Al3PN2 (space group Cmc21), (110) surface, 15.1 Å film / HSE06 / computed smallest direct gap 3.601 eV
Sc₅InN₆ (100) (space group C2/m), 4.8 Å thick film / PBEsol / work function 3.54 eV
ZrO₂ (space group P4₂/nmc), neutral O vacancy defect, supercell of 24 atoms, under oxygen-rich conditions / r2SCAN+rVV10 / formation energy 6.40 eV
ordered ZnS₀.₅Se₀.₅ (space group P3m1), neutral S vacancy defect (site 1 of 2), cell size N_atoms = 32 / HSE06@PBE / computed widest gap near the Fermi level 2.284 eV / computed gap between filled and empty levels 2.284 eV
LiMgAs (space group F-43m), (110) surface, 11.0 Å film / PBE / ionization potential 4.58 eV
Mg₂WB₆ (space group P6/mmm), substitutional Pb impurity at the Mg site, 1 of 8 replaced / PET-OMat-S (machine-learned potential) / substitution energy 3.73 eV
Nb₂CN (11-20) (space group R-3m), 7.9 Å thick film / PBE / mean distance to the nearest neighbour 2.111 Å / distance between the film's outermost nuclei 6.404 Å / shortest distance between two atoms 2.078 Å
ordered AlAs₀.₂₅P₀.₇₅ (space group P-43m) / PET-OMAD-S+D3(BJ) (machine-learned potential) / bulk modulus 83 GPa
Al₄GeO₈ (001) (space group C2/m), 22.7 Å thick film / PBE (remark: doubtful: it includes the strain energy of another functional's geometry) / surface energy 1.69 J/m²
Y3ScIn4Al4N12 (space group P3m1) / PBE0+D3(BJ) (remark: doubtful: it includes the strain energy of another functional's geometry) / energy of mixing from ScInAlN3 and YInAlN3 in the P3m1 structure 7.998 meV/atom
WNb, slab model of the (100) surface, ca. 10 Å thick, outermost niobium exchanged for rhenium / PBE / work function 4.17 eV
Mg₂Ti₃O₈ (100) (space group C2/m), 4.9 Å thick film / PBE / ionization potential 5.38 eV
BeTe (space group F-43m), (110) surface, 9.9 Å film / HSE06 / computed smallest direct gap 2.975 eV [measured: bulk BeTe (F-43m): smallest direct gap = 4.1 eV (298 K)]
Cs6O2ICl (space group P-6m2) / LDA (remark: doubtful: the cell and its end members may not have kept one structure) / energy of mixing from Cs3OI and Cs3OCl in the P63/mmc structure 7.362 meV/atom
CeB₆ (space group Pm-3m) / PBE (remark: doubtful) / density of states within about 0.2 eV of the Fermi level 0.734 states/eV per atom / spin polarisation near the Fermi level 62.70 %
RuVCN (space group P3m1), substitutional Sb impurity at the vanadium site (next to 6 N), 1 of 8 replaced / rSCAN (remark: doubtful: it includes the strain energy of another functional's geometry) / substitution energy 7.43 eV